Calculated properties

formula, case, theory, remark, result
amorphous In-Ga-Zn oxide (In:Ga:Zn = 2:1:1), "O atom (bonded to 2 In, 1 Ga and 1 Zn at 1.90 to 2.25 Å), defect-free, quenched sample 6", LAK on r2SCAN geometries, such values missed their lab check; a learned potential made the glass, quadrupole coupling C_Q of ¹⁷O -2.58 MHz
amorphous gallium zinc oxide with an atomic Ga:Zn ratio of 5:1, "O atom (bonded to 3 Ga and 1 Zn; 3.50 Å from the defect) at interstitial H (charge +1; as a hydroxyl; nearest metals Zn at 2.4 Å, Ga at 2.6 Å, Ga at 2.6 Å, Zn at 2.8 Å and Zn at 2.8 Å)", HSE06 on r2SCAN geometries, such values missed their lab check; a learned potential made the glass, quadrupole coupling C_Q of ¹⁷O 2.48 MHz
amorphous In-Ga-Zn-O (In:Ga:Zn = 1:1:4), "O atom (bonded to 1 In and 3 Zn; 3.32 Å from the defect) at interstitial H (charge -1; as a hydroxyl; nearest metals Zn at 2.3 Å, In at 2.6 Å, Ga at 2.7 Å, In at 2.8 Å and Ga at 2.8 Å)", DFT-r2SCAN, "such values missed their lab check; a learned potential made the glass; it may ionize in a larger cell; metals trap two of the electrons, and in HSE06 such forms are almost never as stable as charge +1", quadrupole coupling C_Q of ¹⁷O -2.75 MHz; field-gradient asymmetry η 0.34
am-InGaZnO4, "O atom (bonded to 2 Ga and 1 Zn at 1.85 to 2.11 Å), pristine, quenched model 3", HSE06 on r2SCAN geometries, such values missed their lab check; a learned potential made the glass, quadrupole coupling C_Q of ¹⁷O 5.06 MHz